First-principles data

Experiment gives AlNaO4Si (carnegieite) a size of the birefringence of 0.004 (single crystal, at 589 nm). Experiment gives AlNaO4Si (nepheline, P63) a refractive index of 1.542 (at 589 nm). According to HSE06, on the structure from r²SCAN+rVV10, of the electrons alone, at long wavelengths, AlNaO₄Si (space group P2₁3) has a refractive index in HSE06 of 1.478 and a birefringence in HSE06 of 0.000.

According to PBEsol, C₂₅Cd₈Si₂₅ (space group P3m1) has a density of 4.63 g/cm³ and a states at Fermi level of 0.04 per eV per atom.

At the r²SCAN, for the best-conducting or the mean polarisation level, V3GeC (space group Cmcm) (remark: above a zero of ε1 at 0.68 eV that is too damped to count) shows an energy of the lowest plasmon for the best-conducting or the mean polarisation of 20.98 eV.

At the r²SCAN+rVV10 level, BaCa₂SrTe₄ (space group P6₃/mmc) shows a net moment of 0.00 μB/atom.